Calculated properties

Task: estimate the HSE06 with spin–orbit coupling result for electrons in BaC2S2O6F6 in C2/c.
Answer: absolute Seebeck coefficient S(T = 300 K) at doping level N = 1e+18 cm⁻³ -648 uV/K, absolute Seebeck coefficient S(T = 300 K) at doping level N = 1e+19 cm⁻³ -450 uV/K, absolute Seebeck coefficient S(T = 300 K) at doping level N = 1e+20 cm⁻³ -258 uV/K and absolute Seebeck coefficient S(T = 300 K) at doping level N = 1e+21 cm⁻³ -93 uV/K

Task: estimate the r2SCAN with spin–orbit coupling result for mobile holes (h⁺) in Ag<sub>2</sub>SnF<sub>6</sub> in P4<sub>2</sub>/mnm (remark: The holes are so heavy that they may hop rather than move in bands, which the calculation assumes).
Answer: absolute Seebeck coefficient S(T = 300 K) at doping level N = 1e+18 cm⁻³ 798 uV/K, absolute Seebeck coefficient S(T = 300 K) at doping level N = 1e+19 cm⁻³ 599 uV/K, absolute Seebeck coefficient S(T = 300 K) at doping level N = 1e+20 cm⁻³ 401 uV/K and absolute Seebeck coefficient S(T = 300 K) at doping level N = 1e+21 cm⁻³ 201 uV/K

Task: estimate the r2SCAN with spin–orbit coupling result for mobile holes (h⁺) in RbAlO<sub>2</sub> in Fd-3m.
Answer: absolute Seebeck coefficient S(T = 300 K) at doping level N = 1e+18 cm⁻³ 760 uV/K, absolute Seebeck coefficient S(T = 300 K) at doping level N = 1e+19 cm⁻³ 561 uV/K, absolute Seebeck coefficient S(T = 300 K) at doping level N = 1e+20 cm⁻³ 363 uV/K and absolute Seebeck coefficient S(T = 300 K) at doping level N = 1e+21 cm⁻³ 165 uV/K

Q: What does r2SCAN with spin–orbit coupling give for mobile holes (h⁺) in C<sub>14</sub>H<sub>16</sub>N<sub>2</sub>O<sub>8</sub>Zn in P-1?
A: The absolute Seebeck coefficient S(T = 300 K) at doping level N = 1e+18 cm⁻³ is 659 uV/K, the absolute Seebeck coefficient S(T = 300 K) at doping level N = 1e+19 cm⁻³ is 461 uV/K, the absolute Seebeck coefficient S(T = 300 K) at doping level N = 1e+20 cm⁻³ is 264 uV/K and the absolute Seebeck coefficient S(T = 300 K) at doping level N = 1e+21 cm⁻³ is 84 uV/K.

Q: What does HSE06 with spin–orbit coupling give for n-type carriers in Hf<sub>2</sub>Ni<sub>2</sub>GaBi in I-42d?
A: The absolute Seebeck coefficient S(T = 300 K) at doping level N = 1e+18 cm⁻³ is -447 uV/K, the absolute Seebeck coefficient S(T = 300 K) at doping level N = 1e+19 cm⁻³ is -260 uV/K, the absolute Seebeck coefficient S(T = 300 K) at doping level N = 1e+20 cm⁻³ is -130 uV/K and the absolute Seebeck coefficient S(T = 300 K) at doping level N = 1e+21 cm⁻³ is -35 uV/K.

Task: estimate the HSE06 with spin–orbit coupling result for electrons in Ca4In2N in I41/amd.
Answer: absolute Seebeck coefficient S(T = 300 K) at doping level N = 1e+18 cm⁻³ 6 uV/K, absolute Seebeck coefficient S(T = 300 K) at doping level N = 1e+19 cm⁻³ 6 uV/K, absolute Seebeck coefficient S(T = 300 K) at doping level N = 1e+20 cm⁻³ 6 uV/K and absolute Seebeck coefficient S(T = 300 K) at doping level N = 1e+21 cm⁻³ 9 uV/K

Q: What does r2SCAN with spin–orbit coupling give for mobile holes (h⁺) in CaO<sub>2</sub> in C2/c?
A: The absolute Seebeck coefficient S(T = 300 K) at doping level N = 1e+18 cm⁻³ is 743 uV/K, the absolute Seebeck coefficient S(T = 300 K) at doping level N = 1e+19 cm⁻³ is 545 uV/K, the absolute Seebeck coefficient S(T = 300 K) at doping level N = 1e+20 cm⁻³ is 348 uV/K and the absolute Seebeck coefficient S(T = 300 K) at doping level N = 1e+21 cm⁻³ is 162 uV/K.

Task: estimate the HSE06 with spin–orbit coupling result for holes in monoclinic Ag2 S3 Sn1 Te1 Zn1 in Cm.
Answer: absolute Seebeck coefficient S(T = 300 K) at doping level N = 1e+18 cm⁻³ 606 uV/K, absolute Seebeck coefficient S(T = 300 K) at doping level N = 1e+19 cm⁻³ 408 uV/K, absolute Seebeck coefficient S(T = 300 K) at doping level N = 1e+20 cm⁻³ 220 uV/K and absolute Seebeck coefficient S(T = 300 K) at doping level N = 1e+21 cm⁻³ 70 uV/K

Task: estimate the r2SCAN with spin–orbit coupling result for mobile holes (h⁺) in Pt<sub>5</sub>InAs in P4/mmm (remark: The undoped crystal's own electrons and holes change the coefficient by 10 μV/K or more up to 10²⁰ per cm³ at 300 K, up to 10²¹ at 600 K and up to 10²¹ at 900 K, and the second set's often at heavier doping and lower temperature too. Those values, of which some even have their sign reversed, hang on the overlap, and on giving electrons and holes the same relaxation time. r2SCAN can close a real gap. HSE06 gives these bands no gap).
Answer: absolute Seebeck coefficient S(T = 300 K) at doping level N = 1e+18 cm⁻³ -3 uV/K, absolute Seebeck coefficient S(T = 300 K) at doping level N = 1e+19 cm⁻³ -3 uV/K, absolute Seebeck coefficient S(T = 300 K) at doping level N = 1e+20 cm⁻³ -2 uV/K and absolute Seebeck coefficient S(T = 300 K) at doping level N = 1e+21 cm⁻³ 5 uV/K

Q: What does r2SCAN with spin–orbit coupling give for mobile holes (h⁺) in Mg<sub>2</sub>Al<sub>2</sub>Te<sub>2</sub>Se<sub>3</sub> in P-3m1?
A: The absolute Seebeck coefficient S(T = 300 K) at doping level N = 1e+18 cm⁻³ is 478 uV/K, the absolute Seebeck coefficient S(T = 300 K) at doping level N = 1e+19 cm⁻³ is 283 uV/K, the absolute Seebeck coefficient S(T = 300 K) at doping level N = 1e+20 cm⁻³ is 125 uV/K and the absolute Seebeck coefficient S(T = 300 K) at doping level N = 1e+21 cm⁻³ is 67 uV/K.

Task: estimate the r2SCAN with spin–orbit coupling result for mobile holes (h⁺) in ScGaO<sub>3</sub> in C2/c.
Answer: absolute Seebeck coefficient S(T = 300 K) at doping level N = 1e+18 cm⁻³ 641 uV/K, absolute Seebeck coefficient S(T = 300 K) at doping level N = 1e+19 cm⁻³ 443 uV/K, absolute Seebeck coefficient S(T = 300 K) at doping level N = 1e+20 cm⁻³ 251 uV/K and absolute Seebeck coefficient S(T = 300 K) at doping level N = 1e+21 cm⁻³ 98 uV/K

Task: estimate the HSE06 with spin–orbit coupling result for n-type carriers in Ba<sub>3</sub>Ti<sub>2</sub>O<sub>7</sub> in Fmm2.
Answer: absolute Seebeck coefficient S(T = 300 K) at doping level N = 1e+18 cm⁻³ -579 uV/K, absolute Seebeck coefficient S(T = 300 K) at doping level N = 1e+19 cm⁻³ -382 uV/K, absolute Seebeck coefficient S(T = 300 K) at doping level N = 1e+20 cm⁻³ -193 uV/K and absolute Seebeck coefficient S(T = 300 K) at doping level N = 1e+21 cm⁻³ -43 uV/K

Q: What does r2SCAN with spin–orbit coupling give for mobile holes (h⁺) in Sr<sub>2</sub>PdZrO<sub>6</sub> in P2<sub>1</sub>/c (remark: The undoped crystal's own electrons and holes change the coefficient by 10 μV/K or more up to 10¹⁸ per cm³ at 900 K, and the second set's often at heavier doping and lower temperature too. Those values hang on the gap, and on giving electrons and holes the same relaxation time. r2SCAN usually makes a gap too narrow. HSE06 gives these bands a gap of 2.92 eV)?
A: The absolute Seebeck coefficient S(T = 300 K) at doping level N = 1e+18 cm⁻³ is 753 uV/K, the absolute Seebeck coefficient S(T = 300 K) at doping level N = 1e+19 cm⁻³ is 555 uV/K, the absolute Seebeck coefficient S(T = 300 K) at doping level N = 1e+20 cm⁻³ is 359 uV/K and the absolute Seebeck coefficient S(T = 300 K) at doping level N = 1e+21 cm⁻³ is 181 uV/K.

Task: estimate the HSE06 with spin–orbit coupling result for mobile holes (h⁺) in Zr<sub>2</sub>RuPdSb<sub>2</sub> in I-42d.
Answer: absolute Seebeck coefficient S(T = 300 K) at doping level N = 1e+18 cm⁻³ 518 uV/K, absolute Seebeck coefficient S(T = 300 K) at doping level N = 1e+19 cm⁻³ 324 uV/K, absolute Seebeck coefficient S(T = 300 K) at doping level N = 1e+20 cm⁻³ 155 uV/K and absolute Seebeck coefficient S(T = 300 K) at doping level N = 1e+21 cm⁻³ 87 uV/K

Task: estimate the r2SCAN with spin–orbit coupling result for holes in ScInF4 in C2/c.
Answer: absolute Seebeck coefficient S(T = 300 K) at doping level N = 1e+18 cm⁻³ 543 uV/K, absolute Seebeck coefficient S(T = 300 K) at doping level N = 1e+19 cm⁻³ 347 uV/K, absolute Seebeck coefficient S(T = 300 K) at doping level N = 1e+20 cm⁻³ 169 uV/K and absolute Seebeck coefficient S(T = 300 K) at doping level N = 1e+21 cm⁻³ 48 uV/K

Q: What does HSE06 with spin–orbit coupling give for mobile holes (h⁺) in Ba<sub>3</sub>In<sub>2</sub>WO<sub>9</sub> in P-3m1?
A: The absolute Seebeck coefficient S(T = 300 K) at doping level N = 1e+18 cm⁻³ is 668 uV/K, the absolute Seebeck coefficient S(T = 300 K) at doping level N = 1e+19 cm⁻³ is 471 uV/K, the absolute Seebeck coefficient S(T = 300 K) at doping level N = 1e+20 cm⁻³ is 288 uV/K and the absolute Seebeck coefficient S(T = 300 K) at doping level N = 1e+21 cm⁻³ is 151 uV/K.

Task: estimate the r2SCAN with spin–orbit coupling result for mobile holes (h⁺) in Th<sub>2</sub>Re<sub>2</sub>Si<sub>2</sub>C in C2/m (remark: The undoped crystal's own electrons and holes change the coefficient by 10 μV/K or more up to 10²¹ per cm³ at 300 K, up to 10²¹ at 600 K and up to 10²¹ at 900 K, and the second set's often at heavier doping and lower temperature too. Those values, of which some even have their sign reversed, hang on the overlap, and on giving electrons and holes the same relaxation time. r2SCAN can close a real gap. HSE06 gives these bands no gap).
Answer: absolute Seebeck coefficient S(T = 300 K) at doping level N = 1e+18 cm⁻³ -9 uV/K, absolute Seebeck coefficient S(T = 300 K) at doping level N = 1e+19 cm⁻³ -8 uV/K, absolute Seebeck coefficient S(T = 300 K) at doping level N = 1e+20 cm⁻³ -5 uV/K and absolute Seebeck coefficient S(T = 300 K) at doping level N = 1e+21 cm⁻³ 18 uV/K

Task: estimate the HSE06 with spin–orbit coupling result for mobile holes (h⁺) in YF<sub>3</sub> in P-3c1.
Answer: absolute Seebeck coefficient S(T = 300 K) at doping level N = 1e+18 cm⁻³ 661 uV/K, absolute Seebeck coefficient S(T = 300 K) at doping level N = 1e+19 cm⁻³ 463 uV/K, absolute Seebeck coefficient S(T = 300 K) at doping level N = 1e+20 cm⁻³ 270 uV/K and absolute Seebeck coefficient S(T = 300 K) at doping level N = 1e+21 cm⁻³ 111 uV/K

Q: What does r2SCAN with spin–orbit coupling give for holes in Tl3BiCl6 in P42/m?
A: The absolute Seebeck coefficient S(T = 300 K) at doping level N = 1e+18 cm⁻³ is 549 uV/K, the absolute Seebeck coefficient S(T = 300 K) at doping level N = 1e+19 cm⁻³ is 353 uV/K, the absolute Seebeck coefficient S(T = 300 K) at doping level N = 1e+20 cm⁻³ is 173 uV/K and the absolute Seebeck coefficient S(T = 300 K) at doping level N = 1e+21 cm⁻³ is 60 uV/K.

Task: estimate the HSE06 with spin–orbit coupling result for mobile holes (h⁺) in KSc<sub>2</sub>F<sub>7</sub> in Cmmm (remark: The holes are so heavy that they may hop rather than move in bands, which the calculation assumes).
Answer: absolute Seebeck coefficient S(T = 300 K) at doping level N = 1e+18 cm⁻³ 804 uV/K, absolute Seebeck coefficient S(T = 300 K) at doping level N = 1e+19 cm⁻³ 606 uV/K, absolute Seebeck coefficient S(T = 300 K) at doping level N = 1e+20 cm⁻³ 408 uV/K and absolute Seebeck coefficient S(T = 300 K) at doping level N = 1e+21 cm⁻³ 219 uV/K

Q: What does r2SCAN with spin–orbit coupling give for mobile holes (h⁺) in LaTiAsO<sub>2</sub> in Cmcm (remark: The undoped crystal's own electrons and holes change the coefficient by 10 μV/K or more up to 10¹⁹ per cm³ at 300 K, up to 10²⁰ at 600 K and up to 10²⁰ at 900 K, and the second set's often at heavier doping and lower temperature too. Those values, of which some even have their sign reversed, hang on the overlap, and on giving electrons and holes the same relaxation time. r2SCAN can close a real gap. HSE06 gives these bands a gap of 0.04 eV)?
A: The absolute Seebeck coefficient S(T = 300 K) at doping level N = 1e+18 cm⁻³ is -28 uV/K, the absolute Seebeck coefficient S(T = 300 K) at doping level N = 1e+19 cm⁻³ is 1 uV/K and the absolute Seebeck coefficient S(T = 300 K) at doping level N = 1e+20 cm⁻³ is 46 uV/K.

Task: estimate the r2SCAN with spin–orbit coupling result for n-type carriers in SmCuO<sub>2</sub> in R-3m.
Answer: absolute Seebeck coefficient S(T = 300 K) at doping level N = 1e+18 cm⁻³ -547 uV/K, absolute Seebeck coefficient S(T = 300 K) at doping level N = 1e+19 cm⁻³ -350 uV/K, absolute Seebeck coefficient S(T = 300 K) at doping level N = 1e+20 cm⁻³ -165 uV/K and absolute Seebeck coefficient S(T = 300 K) at doping level N = 1e+21 cm⁻³ -47 uV/K

Q: What does r2SCAN with spin–orbit coupling give for electrons in CaTiGeO5 in C2/c?
A: The absolute Seebeck coefficient S(T = 300 K) at doping level N = 1e+18 cm⁻³ is -529 uV/K, the absolute Seebeck coefficient S(T = 300 K) at doping level N = 1e+19 cm⁻³ is -333 uV/K, the absolute Seebeck coefficient S(T = 300 K) at doping level N = 1e+20 cm⁻³ is -158 uV/K and the absolute Seebeck coefficient S(T = 300 K) at doping level N = 1e+21 cm⁻³ is -72 uV/K.

Q: What does HSE06 with spin–orbit coupling give for n-type carriers in ZnGa<sub>2</sub>O<sub>4</sub> in Imma?
A: The absolute Seebeck coefficient S(T = 300 K) at doping level N = 1e+18 cm⁻³ is -323 uV/K, the absolute Seebeck coefficient S(T = 300 K) at doping level N = 1e+19 cm⁻³ is -144 uV/K and the absolute Seebeck coefficient S(T = 300 K) at doping level N = 1e+20 cm⁻³ is -38 uV/K.